Calculated properties

Ca₂TiNbO₆ (P4/mmm, tetragonal) by DFT-PBE -> mean atomic volume 12.4 A^3/atom
ZrTi2 (P6/mmm) by EAM (force field) -> mean atomic volume 19.5 A^3/atom